Simulation summary

Pb3H4Br2 in P-3m1
functional: r2SCAN meta-GGA
C13: 8.70 GPa
C33: 20.62 GPa
C44: 5.19 GPa